Calculated properties

BiVSe2 [C2] by r²SCAN -> elastic constant (C11) 171 GPa, elastic constant (C12) 35.5 GPa, elastic constant (C13) 34.8 GPa, elastic constant (C22) 93.8 GPa, elastic constant (C23) 43.6 GPa, elastic constant (C33) 95.8 GPa
Sr3CaZn4 [P4/mmm] by r²SCAN -> elastic constant (C11) 49.5 GPa, elastic constant (C12) 19.6 GPa, elastic constant (C13) 19.1 GPa, elastic constant (C33) 51.7 GPa, elastic constant (C44) 21.5 GPa, elastic constant (C66) 24.8 GPa
Bi3O3(AsO4) [R3m] by r²SCAN (remark: elastically unstable) -> elastic constant (C11) 60.8 GPa, elastic constant (C12) 31.5 GPa, elastic constant (C13) 43.9 GPa, elastic constant (C33) 193 GPa, elastic constant (C44) -31.4 GPa, elastic constant (C14) -18.5 GPa
L21 Rh2CuSn by r²SCAN -> elastic constant (C11) 253 GPa, elastic constant (C12) 174 GPa, elastic constant (C44) 108 GPa
HfRuRhZn [Pmmm] by r²SCAN -> elastic constant (C11) 287 GPa, elastic constant (C12) 157 GPa, elastic constant (C13) 175 GPa, elastic constant (C22) 297 GPa, elastic constant (C23) 137 GPa, elastic constant (C33) 288 GPa
Cu2Au2Ga [C2/c] by r²SCAN -> elastic constant (C11) 173 GPa, elastic constant (C12) 123 GPa, elastic constant (C13) 118 GPa, elastic constant (C22) 180 GPa, elastic constant (C23) 124 GPa, elastic constant (C33) 199 GPa
Ba6RhPd [C2/m] by r2SCAN+rVV10 -> elastic constant (C46) -1.1 GPa
CaCrB3O7 [Cmme] by r2SCAN+U -> elastic constant (C11) 338 GPa, elastic constant (C12) 115 GPa, elastic constant (C13) 76.1 GPa, elastic constant (C22) 453 GPa, elastic constant (C23) 93.7 GPa, elastic constant (C33) 398 GPa
PdTeO4 [P21/c] by r²SCAN -> elastic constant (C46) -44.7 GPa
NiGa2S4 [C2] by r²SCAN -> elastic constant (C44) 42.7 GPa, elastic constant (C55) 29.6 GPa, elastic constant (C66) 35.5 GPa, elastic constant (C15) -10.0 GPa, elastic constant (C25) -3.0 GPa, elastic constant (C35) 7.5 GPa
Y6Ge2Te3S [C2/m] by r2SCAN+rVV10 -> elastic constant (C46) -9.1 GPa
Zr2Pd4Cu3 [C2/m] by r²SCAN -> elastic constant (C44) 84.3 GPa, elastic constant (C55) 46.9 GPa, elastic constant (C66) 70.1 GPa, elastic constant (C15) 16.0 GPa, elastic constant (C25) 4.0 GPa, elastic constant (C35) -30.3 GPa
Cd(SO2)2(AsF6)2 [Fdd2] by r²SCAN -> elastic constant (C11) 31.6 GPa, elastic constant (C12) 13.4 GPa, elastic constant (C13) 10.2 GPa, elastic constant (C22) 37.7 GPa, elastic constant (C23) 10.1 GPa, elastic constant (C33) 19.3 GPa
SrCaO2 [P4/mmm] by r²SCAN -> elastic constant (C11) 192 GPa, elastic constant (C12) 64.2 GPa, elastic constant (C13) 53.4 GPa, elastic constant (C33) 204 GPa, elastic constant (C44) 64.7 GPa, elastic constant (C66) 74.3 GPa
BaPt [P63/mmc] by r²SCAN -> elastic constant (C11) 74.4 GPa, elastic constant (C12) 40.5 GPa, elastic constant (C13) 38.4 GPa, elastic constant (C33) 118 GPa, elastic constant (C44) 15.9 GPa
Cu2CdSiTe2S2 [C2] by r²SCAN -> elastic constant (C44) 36.5 GPa, elastic constant (C55) 24.6 GPa, elastic constant (C66) 37.8 GPa, elastic constant (C15) -12.3 GPa, elastic constant (C25) 1.8 GPa, elastic constant (C35) 7.9 GPa
YCoF6 [C2] by r2SCAN+U -> elastic constant (C11) 58.8 GPa, elastic constant (C12) 26.1 GPa, elastic constant (C13) 39.6 GPa, elastic constant (C22) 60.7 GPa, elastic constant (C23) 37.5 GPa, elastic constant (C33) 110 GPa
double perovskite Ca2InTaO6 by r²SCAN -> elastic constant (C44) 94.1 GPa, elastic constant (C55) 79.3 GPa, elastic constant (C66) 83.7 GPa, elastic constant (C15) 1.1 GPa, elastic constant (C25) -5.5 GPa, elastic constant (C35) 10.5 GPa
ZrFeSi [Pnma] by r²SCAN -> elastic constant (C44) 115 GPa, elastic constant (C55) 97.4 GPa, elastic constant (C66) 142 GPa
C12H8CuN5S2 [P-1] by r2SCAN+rVV10 -> elastic constant (C24) 1.1 GPa, elastic constant (C25) -2.4 GPa, elastic constant (C26) -1.5 GPa, elastic constant (C34) 2.7 GPa, elastic constant (C35) -4.4 GPa, elastic constant (C36) -0.9 GPa
CaMn(PO4)2 [C2/m] by r2SCAN+U -> elastic constant (C11) 150 GPa, elastic constant (C12) 61.8 GPa, elastic constant (C13) 33.3 GPa, elastic constant (C22) 280 GPa, elastic constant (C23) 66.2 GPa, elastic constant (C33) 134 GPa
SmMoO4Br [P-1] by r²SCAN -> elastic constant (C11) 117 GPa, elastic constant (C12) 27.7 GPa, elastic constant (C13) 47.0 GPa, elastic constant (C22) 137 GPa, elastic constant (C23) 24.2 GPa, elastic constant (C33) 116 GPa
LaGaSe2 [C2] by r2SCAN+rVV10 -> elastic constant (C46) -4.2 GPa
Na2ZnCoF6 [P21/c] by r2SCAN+U -> elastic constant (C11) 112 GPa, elastic constant (C12) 63.6 GPa, elastic constant (C13) 46.4 GPa, elastic constant (C22) 143 GPa, elastic constant (C23) 51.7 GPa, elastic constant (C33) 130 GPa
Pb3V2O8 [P21/c] by r²SCAN -> elastic constant (C44) 27.4 GPa, elastic constant (C55) 18.1 GPa, elastic constant (C66) 24.7 GPa, elastic constant (C15) 9.3 GPa, elastic constant (C25) -2.4 GPa, elastic constant (C35) -3.4 GPa
BeP2O6 [P21/c] by r²SCAN -> elastic constant (C11) 67.5 GPa, elastic constant (C12) -8.0 GPa, elastic constant (C13) 26.2 GPa, elastic constant (C22) 166 GPa, elastic constant (C23) 24.5 GPa, elastic constant (C33) 215 GPa
Sr3Au2Bi2 [C2/m] by r2SCAN+rVV10 -> elastic constant (C44) 26.8 GPa, elastic constant (C55) 22.0 GPa, elastic constant (C66) 13.2 GPa, elastic constant (C15) 6.1 GPa, elastic constant (C25) 0.4 GPa, elastic constant (C35) 9.3 GPa
YPd2Zn [P63/mmc] by r²SCAN -> elastic constant (C11) 172 GPa, elastic constant (C12) 95.6 GPa, elastic constant (C13) 78.4 GPa, elastic constant (C33) 160 GPa, elastic constant (C44) 36.7 GPa
TiV4Mo3 [P4/mmm] by r²SCAN -> elastic constant (C11) 245 GPa, elastic constant (C12) 177 GPa, elastic constant (C13) 135 GPa, elastic constant (C33) 314 GPa, elastic constant (C44) 22.4 GPa, elastic constant (C66) 97.9 GPa
HfTiSe4 [P2/m] by r2SCAN+rVV10 -> elastic constant (C46) -3.6 GPa
Hf4AgAuN2 [Amm2] by r²SCAN -> elastic constant (C11) 342 GPa, elastic constant (C12) 108 GPa, elastic constant (C13) 135 GPa, elastic constant (C22) 336 GPa, elastic constant (C23) 83.9 GPa, elastic constant (C33) 291 GPa
Y3SbO7 [P-1] by r²SCAN -> elastic constant (C44) 82.7 GPa, elastic constant (C55) 94.5 GPa, elastic constant (C66) 88.5 GPa, elastic constant (C14) 4.4 GPa, elastic constant (C15) -2.1 GPa, elastic constant (C16) -0.2 GPa